15R-ZnS [R3m] (-3% uniaxial strain along [1-100]) was studied in DFT-PBEsol, where its ε_s equals 9. In experiments on unstrained ZnS (phase not stated), the static permittivity is 8.3 (300 K).
cubic Laves phase Be2Cu was studied in DFT (LDA), where its average volume per atom equals 8 Å³ per atom.